Computed values

the Σ9 (110) twist grain boundary in fcc Rh was studied in DFT-r2SCAN, where its minimum Rh-Rh distance equals 2.42 Å.